{"formula": "Ga4Al3NP6", "sg": "R3m", "xc": "MACE-MPA-0 (machine-learned potential)", "formation enthalpy [eV atom⁻¹]": -0.47}
{"formula": "tetragonal FeSnAl", "sg": "I4mm", "xc": "WC", "net spin moment [μ_B/atom]": 0.33}